Compound  System  Theory  Remark  Quadrupole coupling C_Q of ¹⁷O [MHz]
non-crystalline InGaZnO4 formed by cooling at 270 kelvin per picosecond  O atom (bonded to 1 In, 1 Ga and 1 Zn; 3.83 Å from the defect) (the higher in coupling of 2 such) at an O vacancy (charge +2; the missing O was bonded to 2 In and 1 Zn; nearest metals Zn at 2.0 Å, In at 2.5 Å, In at 2.6 Å, Zn at 2.8 Å and Zn at 3.0 Å)  LAK on r²SCAN geometries  such values missed their lab check; a learned potential made the glass; includes a lasting rearrangement of the glass  4.60